Calculated properties

With r2SCAN meta-GGA, we obtain for tetragonal SmLa2O4Br (P4/mmm) a net magnetic moment μ of 0.62 μB per atom.
Calculations on tetragonal Ti3NbCu2 (P4/mmm) (at the lattice parameters of Ti3NbPd2) with HSEsol (remark: doubtful: the cell isn't fully relaxed) yield a net magnetic moment μ of 0.48 μB per atom.
With AM05, we obtain for tetragonal Au3AgNi2 (P4/mmm) a net magnetic moment μ of 0.05 μB per atom.
Calculations on tetragonal TaMnRu2 (P4/mmm) with HSE12s yield a net magnetic moment μ of 1.03 μB per atom.